Computed values

At the DD-PBE0 on HSE06 geometries level, C on N's site next to P on Si's site in Si2N2O [Cmc21] (charge -1, spin 1/2, about C1 symmetry, nucleus: Si with 1 O at 1.63 Å and 3 N at 1.71 to 1.74 Å, 3.0 Å from the atom with the most spin) (remark: this charge is never the stable one) shows a site spin magnetisation (Voronoi-cell integration) of 0.011 electrons. According to B3LYP-D4/C-PCM, the second intermediate in the aqueous cleavage of the Ge-Ge bond of GeH(OH)2-GeH3 (a cluster model of germanium) by water (helped by NH3) (3 further explicit waters, etchant at 1 mol/L, associative path; at this point: with the bond broken and a new group on the center) has a Ge(central)–Ge(leaving) bond length of 4.325 Å. According to RPBE, an ordered alloy with B on 1 of 8 Ga sites in GaN [P63mc] (wurtzite structure, neutral Ga7BN8 cell of symmetry P3m1) has a lattice constant a_avg expressed for the parent unit cell of 3.168 Å and a mean c lattice constant per host cell of 5.139 Å. At the transition-state theory on PBEsol with r²SCAN+rVV10's prefactor level, a Sn monomer at a close-packed step on Au(100) (remark: the same calculation in r2SCAN+rVV10 missed its lab check on barriers; the prefactor is assumed, and may be tenfold off) shows a Γex per path for step descent at 25 °C of 14 s⁻¹, a Γex per path for step descent at 100 °C of 2500 s⁻¹, a Γex per path for step descent at 250 °C of 920000 s⁻¹ and a Γex per path for step descent at 400 °C of 2.4e+07 s⁻¹. According to HSE, a Si dangling bond (backed by two Si and one O) near the interface of Al2O3 on Si(001) (0.6 Å into the Si from interface 2, the lower (001) face of Si against Al2O3, total charge 0, reaction: Si-H + H2O → Si-OH + H2) (remark: one path at one site in one model; not checked against measurements) has an energy barrier from the initial state to the transition state of 1.46 eV, a reverse barrier of 1.69 eV and an energy change of the reaction (products minus reactants) of -0.23 eV. At the r²SCAN level, O_S at the perfect screw dislocation in ZnS (zinc sulfide) [F-43m] (Burgers vector 1/2⟨110⟩, line along ⟨110⟩, core structure: shuffle set, in the middle of a six-membered ring, one defect per 15.2 Å of line) shows a distance between oxygen and its closest atom in the bulk, charge 0 of 2.05 Å, a Löwdin charge of O in the bulk, charge state 0 of -1.24 e and a ΔV_rel (bulk, q = 0) of -19.0 Å3. At the r²SCAN+rVV10 level, interstitially incorporated O close to where an amorphous HfO2 film meets a single layer of MoS2 (3.7 Å deep in the a-HfO2 layer measured from interface 2, with bonds to 1 Hf and 1 O when charged +1, and to 3 Hf when charged -2) (remark: one site in one model; shallow levels aren't counted; the defect moves or rebonds away from this site; its depth differs with its charge) shows a stable charge state with the Fermi level at the VBM of monolayer MoS2 of 0.00 e and a stable charge state with the Fermi level at the conduction band minimum of monolayer MoS2 of -2 e. At the RPBE//rev-vdW-DF2 level, the splitting of surface-bound C2H4 into 2 surface-bound CH2 fragments on aluminum-terminated Ni2Al3(10-11) (remark: not checked against measurements) shows a reaction energy at infinite separation of the adsorbed species of -0.29 eV. At the r²SCAN molecular dynamics level, the recoil ejection of HfBr2 from the surface of non-crystalline HfO2 bearing 6.7 OH nm⁻², then with Br in place of OH at 6.7 nm⁻² (centre-of-mass kick of 11.31 eV on HfBr2 along the outward normal, anchored by 2 Hf-O and 1 Hf-Br bonds, Hf 2.07 Å under the highest atom, 1.19 nm² cell, 0 K, one trajectory, fragment defined as the kicked atoms plus attached ligands, excluding any that came off) (remark: may be off, as the trajectory didn't conserve energy well; a learned potential made the glass) shows a fragment magnetic moment from atomic-sphere integration, t = 191.23 fs of 0.00 μ_B, a fragment magnetic moment from atomic-sphere integration, t = 227.13 fs of 0.00 μ_B, a fragment magnetic moment from atomic-sphere integration, t = 262.97 fs of 0.00 μ_B, a fragment magnetic moment from atomic-sphere integration, t = 307.73 fs of 0.00 μ_B and a fragment magnetic moment from atomic-sphere integration, t = 363.93 fs of 0.00 μ_B. According to rev-vdW-DF2, SiHOC(CH3)(CHC(CH3)(O)) adsorbed on Rh(100) (remark: this method missed its lab check; some starts fell apart, so it may be short-lived) has a formation energy referenced to gas-phase CH4, H2O, SiH4 and H2 of 1.53 eV. At the DD-RSH-CAM level, Sn on the Si site (SnSi) in alpha-quartz SiO2 [P3_221] (remark: the host's gap may be too wide) shows a (1+/0) donor level above the valence band of 1.88 eV, a (1+/0) donor level below the conduction band of 9.08 eV, a (0/2−) transition level above the valence band of 8.46 eV and a (0/2−) transition level below the conduction band of 2.50 eV. According to binary-encounter-Bethe (BEB) theory on G0W0 levels//ωB97X-D3(BJ), gaseous W(PF3)2 (name: bis(trifluorophosphine)tungsten) (remark: not checked against measurements) has a total electron impact ionisation cross-section at 50 eV of 17.3 Å², a total electron impact ionisation cross-section at 70 eV of 18.9 Å², a total electron impact ionisation cross-section at 100 eV of 19.2 Å², a total electron impact ionisation cross-section at 200 eV of 16.4 Å², a total electron impact ionisation cross-section at 500 eV of 10.3 Å² and a total electron impact ionisation cross-section at 1000 eV of 6.43 Å².